Computed values

C₁₈H₁₀Cl₂O₂Se₂ (space group #2) by HSE06+D3 -> m_e* 4.97 m_0
As₄O₇S (space group #2), external pressure of 3 GPa by SOGGA -> m_e* 1.10 m_0